| Crystal | Space group | System | Functional | Remark | Result | observed |
|---|---|---|---|---|---|---|
| CsB₂NbO₆ | R-3m, no. 166 | - | N12 | - | Debye temperature Θ_D from the average sound velocity 383.0 K | - |
| InPt₂TiSr | I-4m2, no. 119 | - | GGA-PBEsol | - | ΔH_f -0.68 eV per atom | - |
| CdRhIrTi | I-4m2, no. 119 | in the TiIrRhIn lattice | r²SCAN | - | density of electronic states g(E) within roughly 0.2 eV on either side of the Fermi level 0.407 states/eV per atom; mean magnitude of the group velocity on the Fermi surface 5.944 10⁵ m/s | - |
| ZnAgBaAs₂ | I-4m2, no. 119 | in the BaCuZnAs₂ lattice | GGA-PBEsol | - | density of electronic states g(E) within roughly 0.2 eV on either side of the Fermi level 0.342 states/eV per atom; ħω_p (directional average) 4.104 eV; ħω_p,ab 3.690 eV; c-axis Drude plasma frequency 4.825 eV; orientationally averaged ρλ figure of merit 19.13 10⁻¹⁶ Ω m²; resistivity–mean free path product in the basal plane 21.70 10⁻¹⁶ Ω m² | - |
| AlGa₇S₈ | P3m1, no. 156 | +1% uniaxial deformation along [11-20] | r2SCAN+rVV10 | - | atomic volume 21.7 A^3/atom | - |
| PSeCl | P3m1, no. 156 | - | rVV10 | - | elastic stiffness constant C13 16.75 GPa; elastic stiffness constant C33 42.62 GPa; elastic stiffness constant C44 13.41 GPa; Poisson's ratio (Hill) 0.266 | - |
| SnCdSe₂ | P4/mmm, no. 123 | - | LDA | - | density of electronic states g(E) within roughly 0.2 eV on either side of the Fermi level 0.199 states/eV per atom; mean magnitude of the group velocity on the Fermi surface 7.317 10⁵ m/s | - |
| VTlK₂Se₄ | I-42m, no. 121 | -2% uniaxial deformation along [001] | GGA-PBEsol | - | frequency of the lowest Γ-point optical mode (negative values denote imaginary frequencies) 40.55 cm-1 | - |
| InY₇O₁₂ | Pm, no. 6 | - | AK13 | - | direction-averaged optical dielectric constant 4.403; polarization-averaged long-wavelength refractive index 2.098 | - |
| GaInZn₄O₇ | P6₃/mmc, no. 194 | +2.4% (0001) biaxial strain, out-of-plane dimension fixed | DD-r2SCANH | - | theoretical E_g 3.54 eV | GaInZn4O7 (amorphous): optical gap 2.85 eV (298 K, nominal target composition, film Zn content differs, Tauc plot) |
| Rh₂Mg | Fd-3m, no. 227 | - | PET-OMat-S (machine-learned potential) | without LO-TO splitting | highest-frequency Γ mode without LO–TO splitting 332 cm-1 | - |
| ZnB₂GeO₆ | R-3, no. 148 | - | rMGGAC | doubtful | directionally averaged hole effective mass (harmonic mean) 1.724 m_e | - |
| chalcopyrite silver indium selenide | I-42d, no. 122 | -4.5% uniaxial deformation along [110] | HSE03 | - | theoretical E_g^dir 0.790 eV | unstrained AgInSe2 (chalcopyrite, I-42d): band gap 1.24 eV (300 K) |
| SnAl₂ZnSb₄ | I-42m, no. 121 | - | r²SCAN | - | directionally averaged hole effective mass (harmonic mean) 0.127 m_e | - |
| LaScPt2Zn | I-4m2 | +3% biaxial strain in the (001) plane | HSE | - | atomic volume 21.6 A^3/atom | - |
| LaLu2In | P4/mmm | - | HSE | - | ΔH_f -0.28 eV per atom | - |
| Sn₂CaTe₃ | P-3m1, no. 164 | - | LDA | without LO-TO splitting | highest-frequency Γ mode without LO–TO splitting 190 cm-1 | - |
| Mo3Rh2Co | P-6m2 | - | GGA-PBEsol | - | density of electronic states g(E) within roughly 0.2 eV on either side of the Fermi level 0.953 states/eV per atom; electron spin polarization in an energy window around E_F -9.36 %; Hill-averaged shear modulus G_H 103.3 GPa; VRH Young's modulus 276.0 GPa; elastic stiffness constant C11 396.7 GPa; elastic stiffness constant C12 259.0 GPa | - |
| Pt₅Ta | P2/m, no. 10 | - | optPBE-vdW | - | atomic volume 16.1 A^3/atom | - |
| BiScO₃ | Cc, no. 9 | -1.5% biaxial strain parallel to (001) | GGA-PBEsol | - | strain energy per atom 3.021 meV atom⁻¹; average of the two in-plane principal stresses (tension taken as positive) -2.455 GPa | - |
| WNbSi | Pnma, no. 62 | - | GGA-PBEsol | - | ΔH_f -0.46 eV per atom | - |
| ZnCs₂Cl₂Br₂ | I4/mmm, no. 139 | - | PET-OMAD-S (machine-learned potential) | - | Hill-averaged shear modulus G_H 7.36 GPa; VRH Young's modulus 19.29 GPa; elastic stiffness constant C11 30.74 GPa; elastic stiffness constant C12 11.51 GPa; elastic stiffness constant C13 9.71 GPa; elastic stiffness constant C33 30.14 GPa | - |
| MnFe₇ | Im-3m, no. 229 | - | SevenNet-0 (machine-learned potential) | - | bulk modulus K 108 GPa | - |
| InCuSiTe₄ | I-4, no. 82 | - | r²SCAN | - | directionally averaged hole effective mass (harmonic mean) 0.283 m_e | - |
| CuAg₂Fe | P4/mmm, no. 123 | - | GGA-PBEsol | - | net magnetization 0.70 μ_B/atom | - |
| HP-bismuth oxide | - | +1.6% (10-10) biaxial strain, out-of-plane dimension fixed | r²SCAN | without LO-TO splitting | highest-frequency Γ mode without LO–TO splitting 570 cm-1 | - |
| AlAuNb | P6₃/mmc, no. 194 | - | HISS | - | theoretical E_g 0.00 eV | - |
| Ir₄Ti₃HfY₂ | C222, no. 21 | -0.8% uniaxial deformation along [100] | PET-OMAD-S (machine-learned potential) | - | strain energy per atom 0.578 meV atom⁻¹; uniaxial normal stress (compression negative) -1.154 GPa | - |
| V₂MgS₆ | C2/m, no. 12 | +3% biaxial strain parallel to (001) | GGA-PBEsol | without LO-TO splitting | highest-frequency Γ mode without LO–TO splitting 529 cm-1 | - |
| Ag₂SrSiTe₄ | I222, no. 23 | - | GGA-PBEsol | without LO-TO splitting | highest-frequency Γ mode without LO–TO splitting 345 cm-1 | - |
| GaAsSe₃Te | P1, no. 1 | - | r2SCANh+SOC | - | theoretical E_g 1.66 eV | - |
| scandium digermanide | Cmcm, no. 63 | +1.2% uniaxial deformation along [001] | LDA | - | atomic volume 17.3 A^3/atom | - |